DFT results

a 2-atom Rh cluster on α-cristobalite SiO2(101) with 4.9 single silanols per nm² (lowest flat-lying form) was studied in r2SCAN+rVV10, where its shortest Rh-Rh distance in the cluster equals 2.34 Å, its shortest distance to a surface H atom equals 2.07 Å, its total Bader charge of the cluster equals 0.06 e, its total Hirshfeld spin moment of the cluster equals 1.9 μ_B and its metal–support adhesion energy of the whole cluster, with the free cluster held in its adsorbed shape (positive if bound) equals 1.49 eV.
The reaction RuO4 → RuO3* + O* at a full inhibitor layer of 1,2,4-triazole (bound by triazole → C2H3N3*; 3.8 per nm²), less one molecule per cell, on clean Ru(0001) (1.57 nm² cell, gas at 10 Pa) was studied in transition-state theory on optB88-vdW//r2SCAN+rVV10 (remark: not checked against measurements; from a constrained structure, not a true saddle; with estimated vibrations), where its log10 of the reverse rate constant in s⁻¹ at 250 °C equals 9.2 and its log10 of the reactive sticking probability at 250 °C equals 0.0.
the gas-phase reaction [GaH2(NEtMe)]2 → 2 GaH2(NEtMe) was studied in ωB97M(2)//PBE0-D3(BJ) (remark: not checked against measurements), where its ΔH_diss at 298 K equals 193.9 kJ/mol.
Mn(Ta) in rocksalt tantalum(IV) carbide (No. 225) was studied in GGA-PBEsol (remark: not checked against measurements), where its relaxation volume ΔV_rel equals -3.4 Å³, its solute local moment equals 2.3 μ_B, its ΔM_tot (defective minus pristine cell) equals 2.3 μ_B, its slope of the defect formation energy versus biaxial strain in the (001) plane (tensile positive) equals 123 meV/% and its slope of defect formation energy vs. axial tensile strain, uniaxial stress in the [100] direction equals 53 meV/%.